DFT results

hexagonal Sc4As3Te [P63/mmc, #194], lead on the arsenic site (PbAs) (site 1 of 2), 1 of 18 replaced by DFT (r2SCAN) => substitutional energy 2.73 eV
chalcopyrite ZnSnP2 [I-42d] by DFT-PBEsol => lattice parameter a 5.628 Å, c lattice constant 11.26 Å; vs experiment: a = 5.65, c = 11.3 Å (chalcopyrite, 298 K)
monoclinic TaNbP2 [C2, #5], neutral phosphorus vacancy defect (VP) (site 3 of 4), vs. pure elements, 36 atoms/cell by r2SCAN+D3(BJ)-ATM (remark: doubtful) => energy of formation 4.47 eV
orthorhombic MoIrAl [Imma, #74] by DFT-PBEsol => calculated VBM–CBM gap 0.00 eV
La5Pd2Ga [Fmmm], neutral La vacancy (14-fold site), 32-atom cell by r2SCAN+SOC => density of states within about 0.4 eV of the Fermi energy 1.023 states/eV per atom
tetragonal BaAu2GaAl [P4/nmm, #129], (100) surface, thickness t = 4.6 Å by r2SCAN+SOC => work function φ 3.27 eV
monoclinic BaSiSe3 [C2/m, #12] by HSEsol (remark: doubtful) => hole eff. mass (directional harmonic avg.) 1.029 m₀
Fe5Si3 [P63/mcm], Au substituting for Si, 1 in 12 by HSEsol => density of states within about 0.4 eV of the Fermi energy 0.258 states/eV per atom, degree of spin polarisation around EF -36.99 %, net spin magnetic moment per cell 47.6 μ_B, largest single-site spin moment (m_max) 3.118 μ_B